Simulation summary

At the rev-vdW-DF2 level, CO2(a) → CO(a) + O(a) on the Rh(111) facet shows a O-C distance in the transition state (breaking bond) of 1.78 Å, a magnitude of the transition state's imaginary frequency (rigid slab) of 445 cm-1, a net Bader charge on the adsorbate in the transition state of -0.72 e and a zero-point correction to the forward barrier of -0.06 eV.